Calculated properties

We ran LAK on r²SCAN geometries on an O atom (bonded to 2 In and 1 Zn at 2.01 to 2.06 Å) in amorphous indium gallium zinc oxide with an atomic ratio of In:Ga:Zn = 4:1:1 (defect-free quenched configuration #6) (remark: such values missed their lab check; a learned potential made the glass; the sign means little, as η is near 1) and found that its electric quadrupole coupling constant C_Q of the O-17 nucleus is -5.27 MHz.
We ran rev-vdW-DF2//r²SCAN+rVV10 on the reaction 1/2 Br2(g) → Br(surface) on Br adsorbed on clean Mo(100), coverage 10.1 nm⁻² (0.79 nm² supercell) (remark: r2SCAN+rVV10 missed its lab check; r2SCAN+rVV10's magnetism here may be an artefact) and found that its integral reaction energy at this coverage, averaged from zero coverage is -2.42 eV and its mean reaction energy between 7.6 nm⁻² and this coverage is -1.38 eV.